DFT results

compound  space group  system  method  remark  result
monoclinic HfO$_{2}$  -  hydrogen interstitial paired with strontium at the hafnium position, spin state with total moment 1 μB for defect charge +2 and 0 μB for defect charge +1, metastable form of the defect at charge +1  DD-r2SCAN  such values missed their lab check  effective phonon energy at charge +2, +2/+1 configuration coordinate 26 meV; Franck–Condon relaxation energy in charge state +1 after a vertical transition from charge state +2 1.43 eV; Huang–Rhys factor S for relaxation in charge state +1 from the geometry of charge state +2 43; effective phonon energy at charge +1, +2/+1 configuration coordinate 29 meV; PL band width W(0 K) for electron capture by the +2 state 0.56 eV
beta-Si3N4  P63/m  Zn on Si's site, net spin 1 μB at charge +1 and 2 μB at charge 0  DD-r2SCAN  the spin is unsure; a lower electronic state was found; one vibration describes it poorly; such values missed their lab check  effective phonon energy at charge +1, +1/0 configuration coordinate 81 meV; Huang–Rhys factor S for relaxation in charge state 0 from the geometry of charge state +1 100; effective phonon energy at charge 0, +1/0 configuration coordinate 40 meV; PL band width W(0 K) for electron capture by the +1 state 0.99 eV
GaN  -  vacancy on the nitrogen sublattice paired with silicon at the gallium position, spin state with total moment 1 μB for defect charge +3 and 0 μB for defect charge +2, metastable form of the defect at charge +2  r²SCAN  one charge is never the lowest (negative U); the pair isn't bound at some charges; one charge would lose its carrier to a band; such values missed their lab check  effective phonon energy at charge +3, +3/+2 configuration coordinate 21 meV; Franck–Condon relaxation energy in charge state +2 after a vertical transition from charge state +3 0.92 eV; Huang–Rhys factor S for relaxation in charge state +2 from the geometry of charge state +3 33; effective phonon energy at charge +2, +3/+2 configuration coordinate 25 meV; PL band width W(0 K) for electron capture by the +3 state 0.41 eV
α-quartz SiO$_{2}$  -  yttrium at the silicon position, spin state with total moment 2 μB for defect charge +1 and 1 μB for defect charge 0  r²SCAN  it has rearranged away from the named sites; the same atoms are lower as another defect; such values missed their lab check  effective phonon energy at charge +1, +1/0 configuration coordinate 14 meV; Franck–Condon relaxation energy in charge state 0 after a vertical transition from charge state +1 1.22 eV; Huang–Rhys factor S for relaxation in charge state 0 from the geometry of charge state +1 58; effective phonon energy at charge 0, +1/0 configuration coordinate 16 meV; PL band width W(0 K) for electron capture by the +1 state 0.54 eV
monoclinic Ga$_{2}$O$_{3}$  -  vacancy on the gallium sublattice, Ga site surrounded by 4 O atoms averaging 1.84 Å away, m$_{tot}$(q = +1) = 2 μB, m$_{tot}$(q = 0) = 1 μB  r²SCAN  the same atoms are lower as another defect; one charge is never the lowest (negative U); the spin is unsure; such values missed their lab check  effective phonon energy at charge +1, +1/0 configuration coordinate 29 meV; Franck–Condon relaxation energy in charge state 0 after a vertical transition from charge state +1 0.99 eV; Huang–Rhys factor S for relaxation in charge state 0 from the geometry of charge state +1 26; effective phonon energy at charge 0, +1/0 configuration coordinate 32 meV; PL band width W(0 K) for electron capture by the +1 state 0.44 eV
InGaZnO$_{4}$  P2/m  manganese at the gallium position, ordered cations, spin moment of 2 μB in the +2 charge state and 3 μB in the +1 charge state  DD-r2SCAN  such values missed their lab check  effective phonon energy at charge +2, +2/+1 configuration coordinate 36 meV; Franck–Condon relaxation energy in charge state +1 after a vertical transition from charge state +2 1.34 eV; Huang–Rhys factor S for relaxation in charge state +1 from the geometry of charge state +2 32; effective phonon energy at charge +1, +2/+1 configuration coordinate 38 meV; PL band width W(0 K) for electron capture by the +2 state 0.60 eV
bixbyite In$_{2}$O$_{3}$  Ia$\bar{3}$  oxygen self-interstitial, spin state with total moment 0 μB for defect charge +2 and 1 μB for defect charge +1, metastable form of the defect at charge +2  HSE06  one vibration describes it poorly; such values missed their lab check  effective phonon energy at charge +2, +2/+1 configuration coordinate 55 meV; effective phonon energy at charge +1, +2/+1 configuration coordinate 35 meV
m-ZrO$_{2}$  -  silicon at the zirconium position, spin state with total moment 1 μB for defect charge +1 and 0 μB for defect charge 0, metastable form of the defect at charge 0  r²SCAN  it has rearranged away from the named sites; such values missed their lab check  effective phonon energy at charge +1, +1/0 configuration coordinate 32 meV; Franck–Condon relaxation energy in charge state 0 after a vertical transition from charge state +1 1.39 eV; Huang–Rhys factor S for relaxation in charge state 0 from the geometry of charge state +1 35; effective phonon energy at charge 0, +1/0 configuration coordinate 35 meV; PL band width W(0 K) for electron capture by the +1 state 0.62 eV